Computed values

We ran r²SCAN on ZnRh6Mo2W (Amm2) and found that its heat of formation is -0.21 eV atom⁻¹.
We ran r²SCAN+rVV10 on Sc2HgSe4 (Fd-3m) and found that its heat of formation is -1.47 eV atom⁻¹.
When Li2KBN2 (I4/mmm) is calculated with GGA-PBE, the heat of formation is -0.72 eV atom⁻¹.
We ran r²SCAN on LiSbS2 (C2/c) and found that its heat of formation is -0.77 eV atom⁻¹.